Computed values

When TaZr [P4/nmm] is calculated with PBEsol, fully quasi-harmonic, the average linear CTE at 300 K from full quasi-harmonic PBEsol calculations is 6.1 ×10⁻⁶ K⁻¹.
We ran GGA-PBEsol on Yb2Pd3Ge5 [Ibam] and found that its average linear CTE at 300 K from full quasi-harmonic PBEsol calculations is 14.4 ×10⁻⁶ K⁻¹, its degree of compensation of positive thermal expansion by NTE modes at T = 300 K, calculated with PBEsol is 0.0 % and its PBEsol-calculated average linear TEC mismatch with a 21 × 10⁻⁶ K⁻¹ target at T = 300 K is 7.7 ×10⁻⁶ K⁻¹.
We ran GGA-PBEsol on BiPr [Fm-3m] and found that its average linear CTE at 300 K from full quasi-harmonic PBEsol calculations is 11.6 ×10⁻⁶ K⁻¹ and its degree of compensation of positive thermal expansion by NTE modes at T = 300 K, calculated with PBEsol is 1 %.
When NbZrSi [I4/mmm] is calculated with GGA-PBEsol, the average linear CTE at 300 K from full quasi-harmonic PBEsol calculations is 6.4 ×10⁻⁶ K⁻¹ and the degree of compensation of positive thermal expansion by NTE modes at T = 300 K, calculated with PBEsol is 0.0 %.
When SnPd6MgB [F-43m] is calculated with GGA-PBEsol, the average linear CTE at 300 K from full quasi-harmonic PBEsol calculations is 13.2 ×10⁻⁶ K⁻¹ and the degree of compensation of positive thermal expansion by NTE modes at T = 300 K, calculated with PBEsol is 0.0 %.
We ran GGA-PBEsol on Be2Mo6C7 [R-3m] and found that its average linear CTE at 300 K from full quasi-harmonic PBEsol calculations is 4.2 ×10⁻⁶ K⁻¹ and its degree of compensation of positive thermal expansion by NTE modes at T = 300 K, calculated with PBEsol is 0.0 %.
When Sm2O2CN2 [P-3m1] is calculated with PBEsol, fully quasi-harmonic, the average linear CTE at 300 K from full quasi-harmonic PBEsol calculations is 8.2 ×10⁻⁶ K⁻¹.
When CaScReH6 [F-43m] is calculated with PBEsol, fully quasi-harmonic, the average linear CTE at 300 K from full quasi-harmonic PBEsol calculations is 26.5 ×10⁻⁶ K⁻¹.